When the dissociation of adsorbed N<sub>2</sub>H<sub>4</sub> into adsorbed NH<sub>2</sub>NH and H on Rh(211) with 1.7 preadsorbed Cp ligands per nm² (surface cell area 1.78 nm²) is calculated with harmonic transition-state theory on RPBE//rev-vdW-DF2 (remark: the search may have missed a lower arrangement of the layer; any barrier to entering the layer is left out), the log10 of the probability of reaction per impinging gas molecule at 300 °C, provided the layer does not block it is -4.4.
When the reaction Ru(tmm)(CO)3* → Ru(CH2C(CH)CH2)(CO)3* + H* on Ru(10-15) precovered with 2.4 tmm per nm² (1.69 nm² cell, tmm: trimethylenemethane) is calculated with harmonic transition-state theory on optB88-vdW//rev-vdW-DF2 (remark: the same calculation in rev-vdW-DF2 missed its lab check on clean surfaces' barriers; the barrier may be far too high, as the path may not begin at the reactant's lowest pose; may be too fast, as any rise to the separated fragments isn't counted), the log10 of the probability of reaction per impinging gas molecule at 300 °C, provided the layer does not block it is 0.0.
When H transfer to the surface (SiH<sub>2</sub>Cl<sub>2</sub>* → SiHCl<sub>2</sub>* + H*) on the Si-terminated (112) slab of tetragonal WSi<sub>2</sub> with a preadsorbed F layer of 14.5 atoms nm⁻² (surface cell area 1.24 nm²) is calculated with harmonic transition-state theory on r2SCAN+rVV10//rev-vdW-DF2 (remark: the same calculation in rev-vdW-DF2 missed its lab check on clean surfaces' barriers; the layer has a lower arrangement that the search missed; the surface itself rearranges; counts from the reactant's rearranged layer; may include a further rebuilding of the surface), the log10 of the probability of reaction per impinging gas molecule at 300 °C, provided the layer does not block it is -9.4.
We ran harmonic transition-state theory on RPBE//rev-vdW-DF2 on dissociation of adsorbed NiCl<sub>2</sub> into NiCl* and Cl* on Ni-terminated δ-Ni<sub>2</sub>Si(100) (lattice parameters b < a < c) bearing 9.6 O atoms per nm² (surface cell area 1.05 nm²) (remark: the layer has a lower arrangement that the search missed; the barrier may be too high, as the path starts above the reactants' lowest state; the surface itself rearranges; the layer rearranges into a higher form than its reference, and a lower one may exist; may include a further rebuilding of the surface; the saddle is mainly another motion than the bond's breaking) and found that its log10 of the probability of reaction per impinging gas molecule at 300 °C, provided the layer does not block it is 0.0.
We ran harmonic transition-state theory on rev-vdW-DF2 on Al(CH<sub>3</sub>)F<sub>2</sub>(ads) → Al(CH<sub>3</sub>)F(ads) + F(ads) on the Pt(111) surface (remark: this method missed its lab check on barriers) and found that its reactive sticking coefficient at 300 °C (log10) is -2.0.
When the reaction CH3OH* → CH2OH* + H* on Ir(111) precovered with 2.9 PF3 per nm² (1.03 nm² cell) is calculated with harmonic transition-state theory on r2SCAN+rVV10//rev-vdW-DF2 (remark: the same calculation in rev-vdW-DF2 missed its lab check on clean surfaces' barriers; any barrier to entering the layer is left out), the log10 of the probability of reaction per impinging gas molecule at 300 °C, provided the layer does not block it is -1.6.
When the surface reaction RuCl2(CO)3* → RuCl(CO)3* + Cl* on CsCl-type RuSi (110), Ru/Si-terminated, carrying 5.1 Cl per nm² beforehand (A = 0.97 nm²) is calculated with harmonic transition-state theory on optB88-vdW//rev-vdW-DF2 (remark: the same calculation in rev-vdW-DF2 missed its lab check on clean surfaces' barriers; the surface itself rearranges; the layer rearranges into a higher form than its reference, and a lower one may exist; may be too fast, as any rise to the separated fragments isn't counted), the log10 of the probability of reaction per impinging gas molecule at 300 °C, provided the layer does not block it is 0.0.
When loss of SiH<sub>3</sub> from adsorbed SiH<sub>3</sub>N(CH<sub>3</sub>)<sub>2</sub>, giving N(CH<sub>3</sub>)<sub>2</sub>* and SiH<sub>3</sub>*, on Si-terminated NiSi<sub>2</sub>(111) already carrying 5.2 CH<sub>2</sub>CHCH<sub>2</sub> per nm² (surface cell area 1.15 nm²) is calculated with harmonic transition-state theory on optB88-vdW//rev-vdW-DF2 (remark: the same calculation in rev-vdW-DF2 missed its lab check on clean surfaces' barriers; the layer has a lower arrangement that the search missed; the barrier may be too high, as the path starts above the reactants' lowest state; the surface itself rearranges; the search may have missed a lower arrangement of the layer; the path may rise further; only an estimate, as no saddle converged; may be too fast, as any rise to the separated fragments isn't counted), the log10 of the probability of reaction per impinging gas molecule at 300 °C, provided the layer does not block it is -23.2.
When the reaction SiH3CH3* → CH3* + SiH3* on Si-terminated Mo3Si(110) precovered with 7.4 CH3 per nm² (1.35 nm² cell) is calculated with harmonic transition-state theory on rev-vdW-DF2 (remark: this method missed its lab check on clean surfaces' barriers; the layer has a lower arrangement that the search missed; the layer rearranges into a higher form than its reference, and a lower one may exist), the log10 of the probability of reaction per impinging gas molecule at 300 °C, provided the layer does not block it is -10.0.
When CoCl<sub>2</sub>* → CoCl* + Cl* on the Si-terminated CoSi<sub>2</sub>(111) surface with 5.4 CH<sub>3</sub>/nm² preadsorbed (surface cell area 1.12 nm²) is calculated with harmonic transition-state theory on rev-vdW-DF2 (remark: this method missed its lab check on clean surfaces' barriers; the saddle has no imaginary mode on a rigid slab; the surface itself rearranges), the log10 of the probability of reaction per impinging gas molecule at 300 °C, provided the layer does not block it is 0.0.
When SiH<sub>4</sub>* → SiH<sub>3</sub>* + H* on the Si-terminated TaSi<sub>2</sub>(10-12) surface with 3.9 N(CH<sub>3</sub>)<sub>2</sub>/nm² preadsorbed (surface cell area 1.53 nm²) is calculated with harmonic transition-state theory on RPBE//rev-vdW-DF2 (remark: the layer rearranges into a higher form than its reference, and a lower one may exist), the log10 of the probability of reaction per impinging gas molecule at 300 °C, provided the layer does not block it is -8.9.
We ran harmonic transition-state theory on rev-vdW-DF2 on the reaction (CH3)2NNH2* → N(CH3)2* + NH2* on Mo(110) precovered with 10.7 F per nm² (1.12 nm² cell) (remark: this method missed its lab check on clean surfaces' barriers; the layer has a lower arrangement that the search missed; the layer rearranges into a higher form than its reference, and a lower one may exist; any barrier to entering the layer is left out; may be too fast, as any rise to the separated fragments isn't counted) and found that its log10 of the probability of reaction per impinging gas molecule at 300 °C, provided the layer does not block it is 0.0.